MnIrRhSn [Pmmm, no. 47]; WC (remark: not the ground state); density of states within about 0.2 eV of the Fermi level: 0.652 states/eV per atom; mean Fermi velocity: 3.131 10⁵ m/s; spin polarisation near the Fermi level: 31.20 %; largest spin moment on one atom: 3.620 μB